At the ωB97X-D3(BJ) level, gaseous Ir(SiH3)(CO)3⁻ (doublet, anion of: tricarbonyl(silyl)iridium) shows a zero-point vibrational energy (ZPVE) of 1.339 eV. At the ωB97X-D3(BJ) level, gaseous Se(NH2)(OiPr) (name: amido(isopropoxo)selenium) shows a zero-point vibrational energy (ZPVE) of 3.420 eV.